DFT results

| crystal | symmetry | functional | remark | result |
|---|---|---|---|---|
| rhombohedral TiNbN₂ | No. 166 | DFT (PBE) | - | average DOS within approximately ±0.4 eV of the Fermi level 0.444 states/eV per atom; E − E(P4/mmm ordering) -15.82 meV atom⁻¹ |
| Ba4As3 | I-43d | DFT (PBEsol) | doubtful | average DOS within approximately ±0.4 eV of the Fermi level 0.652 states/eV per atom |